triclinic Rb4PbO4 (space group #2), H interstitial defect by r2SCAN, against HSE06's band edges -> interstitial hydrogen donor depth E_C − E_D 1.44 eV, deepest defect level measured from the nearest band edge 1.44 eV
ZnSe (dopant: Li, doping density: 10^18/cm³, growth: 1000 °C at anion share 1) by HSE (33% exact exchange) defect energies with mass action (remark: in holes, at the solubility limit) -> log10 doping limit (cm⁻³) 18.57
trigonal LuSF (space group #164) by DFT-r2SCAN -> heat of formation -3.23 eV atom⁻¹
tetragonal LuSc(PO4)2 (space group #119) by DFT-r2SCAN -> heat of formation -3.20 eV atom⁻¹
trigonal RbInW2O8 (space group #164) by DFT-HSE06 -> theoretical smallest valence-to-conduction band separation at the same k-point 6.35 eV
WS2, doped with 10^20.65 cm⁻³ Ta, grown at 1100 °C with anion share 0.5 by VASP (PBEsol with hybrid band edges) -> log10 of the p-type carrier density in 1/cm³ 20.65, thermal ionisation energy of the acceptor 0.203 eV, decimal logarithm of the solubility in atoms per cubic centimetre 20.57, dopant chemical potential relative to saturation 0.0576 eV
tetragonal Nb2Se (space group #139) by optB86b-vdW -> heat of formation -0.51 eV atom⁻¹
Li2PdCl6 (space group Pnnm), (101) surface by HSE06, with the vacuum from r2SCAN+rVV10 -> ionization energy I from DFT-HSE06 8.45 eV, HSE06 electron affinity of the most stable surface 5.73 eV
monoclinic PtP2S6 (space group #5) by vdW-DF3-opt2 -> theoretical density 4.05 g/cc, energy above the convex hull of competing phases 11 meV per atom
ThCr2Si2-type BaPd2As2 (space group #139) by DFT-r2SCAN -> volume 21.3 Å^3/atom
orthorhombic LaOs2B2 (space group #70) by DFT-r2SCAN -> volume 15.4 Å^3/atom
ThAu2Bi (space group Fm-3m) by DFT-PBE -> volume 24.6 Å^3/atom
550 °C-annealed GaAs with a GaP content of 20% and beryllium doping of 10^19 cm⁻³ (growth conditions: 900 °C, anion share 0.57, 10^−1 bar hydrogen) by HSE (33% exact exchange) defect energies in mass action -> log10 of the p-type carrier density in 1/cm³ 18.97
orthorhombic caesium azide (CsN3) (space group #62), (011) face by r2SCAN+rVV10 -> VBM depth below vacuum 5.11 eV
orthorhombic TaTeF2 (100) surface (space group #71) by r2SCAN+rVV10 -> semilocal IP 5.34 eV, EA (semi-local DFT) 4.74 eV
sample of GaN with 10^15.7 Be and 10^19 In dopant atoms per cubic centimeter that was grown at 900 °C (anion share 1, hydrogen pressure 10^0 bar) before annealing at 600 °C by VASP (PBEsol with hybrid band edges) (remark: hydrogen from H2 or its compound with the anion, whichever gives it the lower chemical potential) -> thermal ionisation energy of the acceptor 0.406 eV
CuGaO2, doped with 10^20.5 cm⁻³ Mg, grown at 650 °C with anion share 0.55 and copper share 1 by VASP (PBEsol) -> log10 of the p-type carrier density in 1/cm³ 19.44, log₁₀(compensating charge density/cm⁻³) 14.38
tetragonal ThRhP (112) surface (space group #109) by RPBE -> C adsorption energy (RPBE) 2.50 eV
SmNiGe (space group I41md) by DFT-PBEsol (remark: 4f moments left out) -> net magnetization 0.00 Bohr magnetons per atom
trigonal ZnInIO6 (space group #163) by r2SCAN+rVV10 -> net magnetization 0.00 Bohr magnetons per atom
ZnTe (dopant: As, doping density: 10^19.25/cm³, growth: 1000 °C at anion share 0.5) by our DFT code (r2SCAN) -> log10 of the p-type carrier density in 1/cm³ 19.26, thermal ionisation energy of the acceptor 0.0447 eV, log₁₀(compensating charge density/cm⁻³) 12.85, dopant chemical potential relative to saturation -0.524 eV
β-lutetium disilicate (110) surface, against: SiC by HSE06, with the vacuum from r2SCAN -> ionization energy I from DFT-HSE06 8.20 eV, HSE06 electron affinity 1.67 eV
MoSe2: monolayer MoSe2 with 3 O and 1 H added, and 1 Se removed, structure adb2e0 by our DFT code (PBEsol) -> E − E_initial -0.05 eV
Y4Co2Ni2Sn (space group Immm) by DFT-r2SCAN -> theoretical density 6.34 g/cc, energy above the convex hull of competing phases 99 meV per atom, cohesive energy E_c 4.63 eV atom⁻¹, DOS at the Fermi level 0.44 per eV per atom
orthorhombic LuMgHfN3 (space group #44) by DFT-r2SCAN -> incompressibility 193 GPa
rhombohedral dibarium nitride (Ba2N) (space group #166), NM calculation by DFT-r2SCAN -> heat of formation -0.59 eV atom⁻¹
rhombohedral TiV2Ru5Ge2 (space group #166) by DFT-r2SCAN -> FM stabilisation energy against the most favourable competing order -27 meV per magnetic atom
NaNdTiO4 (space group P4/nmm) by DFT-r2SCAN -> heat of formation -3.23 eV atom⁻¹
Sb impurity in Ag at 290 °C and −1.5 GPa by VASP (PBE) (remark: positive pressure is hydrostatic tension) -> relaxation volume of the impurity atom 7.69 Å³, attempt frequency Γ_0 1.93 THz, Arrhenius activation energy of the solute diffusivity 1.37 eV, log₁₀ D_solute (cm²/s) -14.20
cubic PtCu3 (space group #221) by DFT-r2SCAN -> volume 12.5 Å^3/atom
BaPt2 (space group P6/mmm), (10-12) surface by DFT-PBE -> surface energy 1.02 J/m²
tetragonal zirconium silicon sulfide (ZrSiS) (space group #129) by r2SCAN+rVV10 -> net magnetization 0.00 Bohr magnetons per atom